Simulation summary

1. bare (0001) surface of β-Si₃N₄ in a reconstructed form, one impact of a neutral 5 eV H atom, impinging along the normal, 0.1 Å from the highest Si atom, its line 0.10 Å from an Si 0.6 Å down from the top and 1.66 Å from an N at the top, 0 K slab, depth counted downward from the host's highest atom, negative above it: r²SCAN molecular dynamics (remark: one trajectory, not a mean) potential energy gain after 0.3 fs -0.05 eV, potential energy gain after 2.3 fs -0.11 eV, potential energy gain after 4.3 fs -0.19 eV, potential energy gain after 6.4 fs 1.87 eV, potential energy gain after 7.6 fs 4.85 eV, potential energy gain after 10.1 fs 0.00 eV
2. Mn on the Si site at the (111) twin boundary in MnP-type NiSi, segregant areal density 0.88 nm^-2: r²SCAN (remark: not checked against measurements; the solute's site lies off the boundary plane) E_seg (best site, relative to the matching site in bulk NiSi, negative if bound) 0.01 eV
3. Pd2Al3 (P-3m1), free-standing 0.63 nm thick (11-20) film, 3 atomic layers, 300 K, current along [0001]: RPBE on rescaled r²SCAN geometries (remark: not checked against measurements) Sharvin conductance per unit width 5.93 G₀/nm, ballistic conductance per unit cross-sectional area 0.716 ×10¹⁵ S/m², bulk-normalized ballistic conductance per area 1.57, electrical conductivity normalized to the bulk value for the same constant relaxation time 1.32
4. reaction SiHCl3* → SiHCl2* + Cl* on Si-terminated IrSi(011) (axes b < a < c) precovered with 7.6 Cl per nm², cell cross-section 1.57 nm^2: RPBE//rev-vdW-DF2 (remark: the layer rearranges into a higher form than its reference, and a lower one may exist; the reactant is unbound in this method, so this means little) ETS − EIS, with the adsorbed reactant as initial state 3.31 eV
5. cubic Y2O3 (Ia-3), Si on Y's site next to Zr on Y's site, charge +1, spin 1/2, on the Y site with 6 O at a mean 2.28 Å and the Y site with 6 O at a mean 2.28 Å, about C1 symmetry, nucleus: O with 1 Zr at 2.14 Å and 3 Y at 2.29 to 2.36 Å, 2.14 Å from the atom with the most spin: r²SCAN on HSE06 geometries (remark: this charge is never the stable one) eQV_zz/h at the ¹⁷O nucleus -1.20 MHz, Voronoi atomic spin population ρ 0.023 electrons
6. non-crystalline GeSe₂, one N2 molecule, at one supercell's bottleneck, with a closest N–Se contact of 3.01 Å and its centre 2.02 Å from the nearest atom of the empty host: r²SCAN+rVV10 (remark: not checked against measurements; a learned potential made the glass) activation energy for permeation, from the gas phase to the top of the easiest path through the glass 0.67 eV, activation energy for diffusion, from the most stable site to the top of the easiest path through the glass 0.82 eV, ZPE correction to the activation energy of permeation 0.03 eV
7. a 3-layer stack of MoSe2 in AbA BcB CbC stacking, sites lettered from the bottom, anions in capitals: rev-vdW-DF2 (remark: not checked against measurements; sensitive to the choice of valence shells) binding energy per interface between layers 22.78 meV Å⁻²
8. H-decorated V_O near the interface between Al₂O₃ and Al₀.₂₅Ga₀.₇₅N(0001), 0.8 Å inside the a-Al₂O₃ layer, measured from interface 1 with the Ga-face (0001) of Al₀.₂₅Ga₀.₇₅N: HSE06 (remark: one site in one model; a metastable level; the passivant doesn't stay bonded at the defect; this method missed its lab check) thermodynamic charge-state transition energy (+2/+1) from the valence band top of Al₀.₂₅Ga₀.₇₅N 0.62 eV
9. zinc-blende BAs, Sn on the B site, lowest-energy structure taken separately for each charge: DD-r²SCAN (remark: not checked against measurements) elastic dipole P at charge +1, Fermi level at the valence band maximum, with Pij = P δij (positive for expansion of the host) 22.3 eV
10. clean (0001) surface of cobalt, O atom (bonded to S) of intact adsorbed MeSO3H, surface concentration Γ = 1.19 nm⁻²: r²SCAN ΔSCF on r²SCAN+rVV10 geometries (remark: its lab check passed, but had no case like this; at best metastable, as a reacted form is lower) O 1s binding energy (referenced to the Fermi level, calibrated to one measured line) 532.18 eV
11. Rh (Fm3̄m), Sb randomly substituted for Rh, concentration of 12.0 per 100 host sites, no thermal vibrations, isotropic average: r²SCAN + Kubo-Greenwood on PBEsol geometries residual (zero-temperature) resistivity 48.0 μΩ cm, concentration-normalised residual resistivity of the defects 4.0 μΩ cm per % of sites
12. Ti₅Si₃ (P6₃/mcm), C on Si's site near Si on Ti's site, substituting one 4d Ti atom: RPBE (remark: not checked against measurements; probably only metastable against splitting into two defects) formation energy relative to that of interstitial C next to a vacancy of Ti, vacancy on the 4d Ti site -0.59 eV
13. baddeleyite-type HfO₂, Ta on the Hf site paired with Ca on the Hf site, charge 0, spin 1/2, about C1 symmetry, nucleus: Hf with 7 O at 2.04 to 2.26 Å, 3.98 Å from the atom with the most spin: PBEsol on HSE06 geometries (remark: this charge is never the stable one; the isotropic part lacks core polarization) isotropic hyperfine coupling constant of ¹⁷⁷Hf 2.96 MHz, dipolar ¹⁷⁷Hf hyperfine coupling constant T (A∥ = a_iso + 2T) 3.83 MHz
14. SiO₂/strained-Si₀.₇₅Ge₀.₂₅(001) (in-plane lattice constant of Si), Si vacancy (charge -2; 8.9 Å into the Si0.75Ge0.25 from the interface; nearest its centre are Si at 1.2 Å, Si at 2.1 Å and Si at 2.1 Å) in a stack: PBEsol on HSE06 geometries (remark: atoms' shifts narrowly missed their lab check; one small model of the interface; the alloy is an ordered stand-in) defect-induced Si 2p BE shift without final-state effects (one atom 3.6 Å from the defect center, higher signed value of the 2 site types there) -0.32 eV, change in initial-state Ge 2p binding energy caused by the defect at one atom 3.7 Å from its centre -0.42 eV, change in initial-state Si 2p binding energy caused by the defect at one atom 3.7 Å from its centre -0.29 eV, mean initial-state Si 2p core-level shift (CLS) in binding energy due to the defect for 3 atoms at 3.8 Å from its centre -0.60 eV, change in initial-state Ge 2p binding energy caused by the defect at one atom 3.8 Å from its centre -0.59 eV, change in initial-state Si 2p binding energy caused by the defect at one atom 3.9 Å from its centre -0.63 eV
15. bare ZnO(101̄0) in the wurtzite structure, ordered monolayer of the thiol C6H5F9S (R-SH → RS* + H*, R = 1H,1H,2H,2H-perfluorohexyl, H* on a surface anion): BEEF-vdW on rev-vdW-DF2 geometries (remark: this kind of calculation missed its lab check) surface coverage that minimizes the energy per molecule (out of 1.99, 2.39 and 2.98) 1.99 molecules/nm²
16. adsorbate-free β-Ga₂O₃(010), C atom (bonded to 3 H and Si; one of 3 alike) of intact adsorbed SiMe3Cl, surface concentration Γ = 0.73 nm⁻²: r²SCAN+rVV10 (remark: the surface is metastable, as it has a lower form; at best metastable, as a reacted form is lower) bond distance R(C–H) 1.09 Å, bond distance R(C–Si) 1.85 Å, z coordinate relative to the highest non-hydrogen atom of the slab without adsorbate 4.7 Å
17. the reaction W(CH3)6(g) + 6 H2O(g) → W(s) + 6 CO(g) + 15 H2(g): rev-vdW-DF2 (remark: this method missed its lab check, putting depositions too far uphill) electronic energy change of the reaction, ΔE 9.27 eV, ΔrG at 200 °C, pi = 1 bar for every gas -1.92 eV, ΔrG at 300 °C, pi = 1 bar for every gas -3.65 eV, ΔrG at 400 °C, pi = 1 bar for every gas -5.41 eV
18. clean MgO(100), ordered monolayer of the phosphonic acid C4H11O3P (R-PO(OH)2 → RPO3H* + H*, R = butyl, H* on a surface anion), 2-molecule cell, 4.55 molecules/nm²: optB88-vdW on rev-vdW-DF2 geometries (remark: this kind of calculation missed its lab check; such changes were mostly too negative; protons moved, so the layer isn't quite the equation's product; the molecules pull a cation off the surface, and may etch it) ΔΦ (vacuum level shift, no band bending) -0.68 eV
19. clean (110)-oriented InAs surface, reaction Te (adatom) + As (top layer) → Te (top layer) + As (adatom) (an adatom's exchange into the top layer), periodic surface cell, 1.57 nm²: transition-state theory on HSE06-D3(BJ)//r²SCAN+rVV10 (remark: not checked against measurements) base-10 logarithm of the barrier-crossing rate constant in s⁻¹ at 400 °C 7.6, base-10 logarithm of the barrier-crossing rate constant in s⁻¹ at 550 °C 8.5, base-10 logarithm of the barrier-crossing rate constant in s⁻¹ at 700 °C 9.1
20. HfSi2 (Cmcm), free-standing 0.47 nm diameter [100] nanowire, 4 atoms per repeat, as HfSi3: PBEsol on rescaled r²SCAN geometries (remark: not checked against measurements) energy per atom relative to the bulk crystal at 0 K (excess atoms referenced to diamond-structure Si) 1.928 eV/atom, excess energy per unit nominal surface area at 0 K with diamond-structure silicon as the reference for surplus atoms 2.29 J/m^2
21. cubic InP (F4̄3m), O on the P site paired with Be on the In site, q = 0, C3v: r²SCAN mean bond length d_Be–P from the defect Be to its 3 nearest P atoms (64-atom host supercell, 1×1×1 k-mesh) 2.166 Å, mean bond length d_O–In from the defect O to its 3 nearest In atoms (64-atom host supercell, 1×1×1 k-mesh) 2.192 Å, net μ_spin 0 μB
22. bare TiN(100) surface, one impact of a neutral 50 eV Ar atom, incident at 75° from the normal, on a line that passes 1.63 Å from N at the top and 1.45 Å from Ti 0.2 Å below the top, slab at 0 K, at the moment of the greatest force on the projectile: r²SCAN+rVV10 on r²SCAN geometries (remark: not checked against measurements; one trajectory, not a mean) potential energy change ΔE_pot from the resting slab and far-off projectile 3.40 eV
23. zinc-blende ZnS (F4̄3m), Ca on the Zn site: r²SCAN Bader charge on Ca for defect charge state q = 0 1.48 e
24. Ru (P6₃/mmc), Ti_Ru-B_i pair, 96-site cell, d_pair = 3.57 Å, 2 host neighbors in common, CN(B–Ru) = 6: r²SCAN (remark: not checked against measurements) binding energy (positive for attraction) 0.093 eV